r²SCAN predicts that Ag on Nb's site at the coherent twin boundary on (112) in Nb (niobium) in Im-3m, No. 229 (after a lateral shift from the ideal structure) (remark: not checked against measurements; the reference site may not be converged) has a segregation energy (on the site nearest the fault plane, negative if bound) of -0.052 eV.
r2SCAN+rVV10 predicts that the reaction O-TiBr3* + H2O → O-TiBr2(OH)* + HBr (co-reactant's ligand exchange; following O-H* + TiBr4 → O-TiBr3* + HBr; the grafted Ti is bonded to one O of the surface) on hydroxylated α-cristobalite SiO2(101) (single silanols, 4.9 OH/nm²) (calculated in a cell of 1.63 square nanometers) has a length of the new Ti-O bond in the product of 1.77 Å and a length of the new H-O bond in the product of 0.97 Å.
r2SCAN+rVV10 gives wurtzite GaN with 16.7% Ca and 16.7% Sn on the cation sublattice (stress-free, one Ga32Ca8Sn8N48 SQS, most favourable unconstrained ferroelectric reversal path identified in a cell of 48 f.u.) (remark: not checked against measurements) a switching barrier of 80.5 meV per formula unit.
r²SCAN gives a Zn atom (bonded to 4 O; to 5 O without the defect; 2.30 Å from the defect) at an O vacancy with one H 2.9 Å away (charge -1; as H on metal; the missing O was bonded to 2 In, 1 Ga and 1 Zn; the metals nearest to the vacant site are Ga at 1.6 Å, In at 1.9 Å, Zn at 2.3 Å, In at 2.3 Å and Zn at 3.0 Å) in amorphous oxide with a metal composition of In:Ga:Zn = 2:1:1 (remark: not checked against measurements; a learned potential made the glass; it may ionize in a larger cell; metals trap two of the electrons, and in HSE06 such forms are almost never as stable as charge +1; without the cell's charged background, about 0.2 eV higher per unit of positive charge; with the core hole its sign may differ) an initial-state Zn 1s binding-energy shift (relative to its element's mean in the defect-free film) of 0.08 eV and an initial-state Zn 1s binding-energy shift (relative to the same atom without the defect) of 0.16 eV.
PW6B95-D3(BJ)//ωB97X-D3(BJ) predicts that the homogeneous gas reaction in which IrH2F4 and AlH3 swap ligands to yield IrH3F3 and AlH2F (remark: not checked against measurements; a species has a lower, rearranged form; strong spin-orbit coupling is left out; a species is a high-lying quartet, not what would really form) has a reaction enthalpy at 298 K of -116.2 kJ/mol.
rev-vdW-DF2 predicts that an ordered monolayer of the sulfonic acid C18H38O3S (R-SO3H → RSO3* + ½ H2, R = octadecyl) on pristine W(110) (4.72 × 10¹⁴ molecules/cm², 1 per cell) has a number of gauche bonds in the tails of 0 per cell, a mean number of bonds to the surface of 3 per molecule and a mean bond length from the molecule's O to the surface's W of 2.24 Å.
PBE0-D3(BJ)//ωB97X-D3(BJ) predicts that the product complex of the gas-phase silylation RhCl3 + Si2Cl6 → Rh(SiCl3)Cl2 + SiCl4 (singlet) (remark: not checked against measurements; a ground state's spin is unsure) has an enthalpy at 298 K relative to the separated reactants of -245.5 kJ/mol.
r2SCAN + transition-state theory predicts that interstitial H in amorphous SnO2 (156-atom sample no. 5) (remark: a learned potential made the glass; the activation energy is too high, to judge by measurements on In-Ga-Zn oxides) has an activation energy of the defect's diffusivity (charge +1, 100 to 400 °C) of 0.95 eV and a log10 of the diffusivity's Arrhenius prefactor in cm²/s (charge +1, 100 to 400 °C) of -2.0.